Calculated properties

r2SCAN predicts that CsGaPo₂ (I4/mcm) has an elastic shear modulus of 9 GPa and a Young's modulus of 22 GPa.
r2SCAN gives GeLa₂OSc₂Sn (C2/m) an elastic shear modulus of 50 GPa and a Young's modulus of 123 GPa.
r2SCAN predicts that BaI₃In (Pnma) has an elastic shear modulus of 6 GPa and a Young's modulus of 16 GPa.
r2SCAN predicts that CuIrNi₄₀Te₃₂ (Pm) has an elastic shear modulus of 33 GPa and a Young's modulus of 82 GPa.
r2SCAN+rVV10 gives Ge₃In₂O₁₂Sr₃ (Ia3̄d) an elastic shear modulus of 62 GPa and a Young's modulus of 160 GPa.
r2SCAN gives B₂LaLuO₆ (Pmc2₁) an elastic shear modulus of 57 GPa and a Young's modulus of 151 GPa.
r2SCAN+rVV10 predicts that CsSe₄Ta₂₅Te₆ (P4) has an elastic shear modulus of 25 GPa and a Young's modulus of 61 GPa.
r2SCAN gives TaMo3PdHg (P2/m) an elastic shear modulus of 39 GPa and a Young's modulus of 110 GPa.
r2SCAN gives Mg₁₂Sc₃Si (P2₁/m) an elastic shear modulus of 24 GPa and a Young's modulus of 61 GPa.
r2SCAN+rVV10 predicts that ordered ScSe₀.₂S₀.₈ (R3̄m) has an elastic shear modulus of 57 GPa and a Young's modulus of 146 GPa.
r2SCAN gives Li₂S₈TiZn₅ (P4̄) an elastic shear modulus of 24 GPa and a Young's modulus of 63 GPa.
r2SCAN predicts that PdAuBe2 (Fm-3m) has an elastic shear modulus of 55 GPa and a Young's modulus of 150 GPa.
r2SCAN+U gives InLa₇Ni₈O₃₂ (P1) an elastic shear modulus of 46 GPa and a Young's modulus of 120 GPa.
r2SCAN predicts that Cs₁₈O₁₇Ti₄ (P1̄) has an elastic shear modulus of 9 GPa and a Young's modulus of 24 GPa.
r2SCAN gives CaPdTl2 (Cmcm) an elastic shear modulus of 16 GPa and a Young's modulus of 43 GPa.
r2SCAN predicts that Lu₄N₁₇Na₂PSi₈ (P1) has an elastic shear modulus of 102 GPa and a Young's modulus of 257 GPa.
r2SCAN+rVV10 predicts that K₃TaTe₄ (Pnma) has an elastic shear modulus of 6 GPa and a Young's modulus of 17 GPa.
r2SCAN gives CoHgTiV (P4/nmm) an elastic shear modulus of 38 GPa and a Young's modulus of 103 GPa.
PBEsol predicts that Nb₁₁RuSi₂₄ (C222) has an elastic shear modulus of 146 GPa and a Young's modulus of 348 GPa.
r2SCAN predicts that double perovskite Ba₂O₆TaY (Fm3̄m) has an elastic shear modulus of 88 GPa and a Young's modulus of 221 GPa.
r2SCAN predicts that ScMnP (Cmcm) has an elastic shear modulus of 66 GPa and a Young's modulus of 159 GPa.
r2SCAN predicts that CrB-type NiPr has an elastic shear modulus of 16 GPa and a Young's modulus of 44 GPa.
r2SCAN+rVV10 predicts that GeNb₂S₄ (Pmma) has an elastic shear modulus of 58 GPa and a Young's modulus of 142 GPa.
r2SCAN predicts that FeNiSb₆ (C2/m) has an elastic shear modulus of 61 GPa and a Young's modulus of 148 GPa.
r2SCAN gives RbNi12Cu3Zn7Te2 (P4/mmm) an elastic shear modulus of 38 GPa and a Young's modulus of 99 GPa.
r2SCAN gives B₂O₄Sr (Pbcn) an elastic shear modulus of 39 GPa and a Young's modulus of 100 GPa.
r2SCAN gives GaLaPd (Pnma) an elastic shear modulus of 24 GPa and a Young's modulus of 64 GPa.
r2SCAN predicts that ordered Li₃Sb₀.₅As₀.₅ (I4₁/amd) has an elastic shear modulus of 30 GPa and a Young's modulus of 71 GPa.
r2SCAN predicts that HfMgN₂ (R3̄m) has an elastic shear modulus of 144 GPa and a Young's modulus of 347 GPa.
r2SCAN predicts that Au₂BaO₄ (I4₁/a) has an elastic shear modulus of 34 GPa and a Young's modulus of 92 GPa.
r2SCAN predicts that B₆HfTaY (P6̄m2) has an elastic shear modulus of 228 GPa and a Young's modulus of 521 GPa.
r2SCAN predicts that Au₂Cr₃Ir₂ (P2/m) has an elastic shear modulus of 76 GPa and a Young's modulus of 199 GPa.